Simulation summary

the gas-phase dissociative electron attachment e⁻ + 1-C6H12 → CH2CHCH2CH2CH2⁻ + CH3 (parent molecule: 1-hexene) was studied in ωB97M-V//ωB97X-D3(BJ) (remark: not checked against measurements), where its thermochemical reaction threshold ΔE(0 K) equals 3.68 eV.

the gas-phase ion-pair formation e⁻ + MoO2S → MoOS⁺ + O⁻ + e⁻ was studied in CCSD(T)//ωB97X-D3(BJ) (remark: not checked against measurements; some of this molecule's thresholds have a large triples correction; spin-contaminated), where its thermochemical reaction threshold ΔE(0 K) equals 12.74 eV.

the gas-phase dissociative ionization e⁻ + ZnH(hmds) → ZnH⁺ + hmds + 2 e⁻ (hmds: bis(trimethylsilyl)amido) was studied in r²SCAN-D4//ωB97X-D3(BJ) (remark: not checked against measurements), where its thermochemical reaction threshold ΔE(0 K) equals 11.94 eV.

Within ωB97M-V//ωB97X-D3(BJ), the gas-phase dissociative electron attachment e⁻ + RuF(NH2) → Ru(NH2)⁻ + F (remark: not checked against measurements; a ground state's spin is unsure; spin-contaminated) is found to have a thermochemical reaction threshold ΔE(0 K) of 4.20 eV.

Within CCSD(T)//ωB97X-D3(BJ), the gas-phase dissociative electron attachment e⁻ + HfCl2I → HfClI + Cl⁻ (remark: not checked against measurements) is found to have a thermochemical reaction threshold ΔE(0 K) of 1.61 eV.

the gas-phase ion-pair formation e⁻ + Si(allyl)(OMe)3 → Si(OMe)3⁺ + allyl⁻ + e⁻ was studied in PBE0-D3(BJ)//ωB97X-D3(BJ) (remark: not checked against measurements), where its thermochemical reaction threshold ΔE(0 K) equals 9.02 eV.

the gas-phase dissociative ionization e⁻ + TiBr4 → TiBr3 + Br⁺ + 2 e⁻ was studied in ωB97M-V//ωB97X-D3(BJ) (remark: not checked against measurements; unsure, as CCSD(T) disagrees), where its thermochemical reaction threshold ΔE(0 K) equals 14.55 eV.

Within PBE0-D3(BJ)//ωB97X-D3(BJ), the gas-phase DEA reaction SiH3(NCO) + e⁻ → SiH2(NCO) + H⁻ (remark: not checked against measurements) is found to have a thermochemical reaction threshold ΔE(0 K) of 3.11 eV.